glassy InGaZnO$_4$, O atom (bonded to 3 In and 1 Ga; 2.81 Å from the defect) at an O vacancy holding one H (charge +1; as H on metal; the missing O was bonded to 3 In and 1 Ga; nearest metals Ga at 1.9 Å, In at 2.2 Å, In at 2.4 Å, In at 2.6 Å and Ga at 3.6 Å) by r²SCAN (remark: such values missed their lab check; a learned potential made the glass; the sign means little, as η is near 1) => C_Q(¹⁷O) -2.50 MHz, η (EFG) 0.92
SiO$_2$ on fully relaxed (001) Si$_{0.25}$Ge$_{0.75}$, mean line of the regular Ge atoms inside the Si0.25Ge0.75 in a stack by PBEsol ΔSCF on HSE06 geometries (remark: one small model of the interface; the alloy is an ordered stand-in) => Ge 2p core-level shift vs. GeH$_4$ gas (solid BE from the Si$_{0.25}$Ge$_{0.75}$ VBM, gas BE from the vacuum level) -7.34 eV